Computed values

Ge3Si3N8 in C2, -3% uniaxial strain along [001] by DFT (PBEsol) -> cell parameter a 9.279 angstrom, b 6.703 angstrom, lattice constant c 6.380 angstrom, crystallographic density Dx 4.758 g/cc, mean nearest-neighbour (NN) spacing 1.757 angstrom, minimum first-shell distance around Ge 1.828 angstrom